crystal; space group; functional; shear modulus G [GPa]; Young modulus [GPa]; observed
Ta3N; No. 12; r²SCAN; 106; 279; -
Ca4Bi2O9; R-3c; r²SCAN; 35; 92; -
CsCl-type AlY; -; r²SCAN; 38; 96; -
Al2Ir3Ti; No. 123; r²SCAN; 123; 318; -
Ta5B6; No. 65; r²SCAN; 225; 541; -
V2Hf2C3; No. 166; r²SCAN; 107; 277; -
ordered NaMg1.2Zn0.8AlS4; No. 82; r²SCAN; 19; 51; -
Sc2B2O; No. 166; r²SCAN; 169; 392; -
hexagonal WC; No. 187; r²SCAN; 297; 715; shear modulus 270 GPa (298 K), Young's modulus 720 GPa (298 K)
Ni2HfSi2; No. 139; GGA-PBEsol; 84; 219; -
Ti5Sc2B8C3; No. 164; r2SCAN+rVV10; 227; 516; -
InZn2Mg2NS4; No. 29; r²SCAN; 31; 82; -
MoHfB2; No. 38; r²SCAN; 200; 476; -
InZr2SnTe2; P-4m2; r²SCAN; 60; 146; -
InAuNb6; No. 123; r²SCAN; 62; 167; -
HfPbO4; No. 13; r²SCAN; 67; 176; -
MnZn2O3; No. 26; r²SCAN; 33; 93; -
TeO3; No. 150; r2SCAN+rVV10; 118; 279; -
Ta3Y2TlO12; No. 13; r²SCAN; 58; 150; -
MnHf3N4; Pm-3m; r²SCAN; 169; 418; -
AlOsHfSc; No. 216; r²SCAN; 78; 201; -
AlCo4Fe5; No. 129; r²SCAN; 114; 286; -
CuLa3O6; No. 10; r2SCAN+U; 53; 141; -
ZrTiW8; P4/m; r²SCAN; 108; 283; -